| compound | space group | method | result |
|---|---|---|---|
| PdCu2Au | P4/mmm | r²SCAN | product of resistivity and electron mean free path along the least favourable axis 11.9 ×10⁻¹⁶ Ω m² |
| orthorhombic C6H12Cl2GeSe2 | Cmc2_1 | r2SCAN+rVV10 | mean net atomic charge of Ge from Bader analysis 0.97 e; mean net atomic charge of C from Bader analysis -0.11 e; mean net atomic charge of H from Bader analysis 0.05 e; mean net atomic charge of Se from Bader analysis 0.17 e; mean net atomic charge of Cl from Bader analysis -0.65 e |